Calculated properties

At the DFT (r2SCAN) level, triclinic In(SeO3)(OH) (P-1, #2) shows an enthalpy of formation of -1.26 eV atom⁻¹.
At the DFT (r2SCAN) level, Ge3O4 (P42/mbc) shows an enthalpy of formation of -1.46 eV atom⁻¹.
At the DFT (r2SCAN) level, SrCuAs (P63/mmc) shows an enthalpy of formation of -0.94 eV atom⁻¹.
According to DFT (r2SCAN), a disordered solid solution of Cu2Ti0.75La0.25In (Fm-3m, #225) has an enthalpy of formation of -0.15 eV atom⁻¹.
At the DFT (r2SCAN) level, a disordered solid solution of Ru0.25Ti0.75O2 (P42/mnm, #136) shows an enthalpy of formation of -2.76 eV atom⁻¹.
At the DFT (r2SCAN) level, a disordered solid solution of In0.25Al0.75N (P63mc, #186) shows an enthalpy of formation of -1.20 eV atom⁻¹.
At the DFT (r2SCAN) level, a disordered solid solution of In0.75Mo0.25N (P63mc, #186) (remark: The cell didn't keep the structure that is given, since its atoms moved up to 1.2 Å from their sites, so its values are those of a distorted form) shows an enthalpy of formation of 0.00 eV atom⁻¹.
At the DFT (r2SCAN) level, a random alloy of GdTa0.125Nb0.875O4 (C2/c) shows an enthalpy of formation of -3.42 eV atom⁻¹.
At the DFT (r2SCAN) level, KCu4As2 (R-3m) shows an enthalpy of formation of -0.23 eV atom⁻¹.
According to r²SCAN+rVV10, hexagonal EuIn2P2 (P63/mmc, #194) has an enthalpy of formation of -0.80 eV atom⁻¹.
According to r²SCAN+rVV10, trigonal Li2PoBr6 (P-31m, #162) has an enthalpy of formation of -1.08 eV atom⁻¹.
At the r²SCAN+U level, orthorhombic Ba4Y2Fe2O11 (Pmc21, #26) shows an enthalpy of formation of -2.82 eV atom⁻¹.
At the DFT (r2SCAN) level, a disordered solid solution of LaCuPdSi2 (I4/mmm, #139) shows an enthalpy of formation of -0.79 eV atom⁻¹.
According to DFT (r2SCAN), a disordered solid solution of Cu3As0.75Fe0.25S4 (I-42m, #121) has an enthalpy of formation of -0.32 eV atom⁻¹.
According to DFT (r2SCAN), tetragonal PrCo2P2 (I4/mmm, #139) has an enthalpy of formation of -0.98 eV atom⁻¹.
At the r²SCAN+rVV10 level, monoclinic GaVSe3 (P21/m, #11) shows an enthalpy of formation of -0.78 eV atom⁻¹.